First-principles data

We ran LDA on a (110) slab of AuCa$_{2}$Pd (Fm-3m) (d$_{slab}$ = 12.5 Å) (remark: doubtful) and found that its density of states within about 0.2 eV of the Fermi level is 0.526 states/eV per atom.